Computed values

B solute at the bcc Mo Σ3 (110) twist boundary, interstitial, 4.75 solute atoms per nm²
functional: r2SCAN meta-GGA
shortest B–Mo interatomic distance: 2.09 angstrom
boron solute charge by Bader partitioning: -0.99 e
expansion normal to the boundary relative to the clean boundary: 0.25 angstrom